Ni4AuCuSn2 in R-3m, Al substituting for Sn, 1 in 8 | PET-OMAD-S (machine-learned potential) | substitution energy E_sub: -0.77 eV